Calculated properties

polar Pca2₁ ZrO2 with cation-site fractions of 3.12% Si and 3.12% Ti, unstressed, one Zr30SiTiO64 special quasi-random structure, single-domain, long axis labelled 1, positive 3 along the polarization relative to the fluorite parent phase by HSE06 (remark: not checked against measurements; the polar phase is strongly distorted) => 31 component of the piezoelectric strain tensor d -3.8 pm/V, 32 component of the piezoelectric strain tensor d -3.0 pm/V, 15 component of the piezoelectric strain tensor d -6.4 pm/V, 24 component of the piezoelectric strain tensor d 15.3 pm/V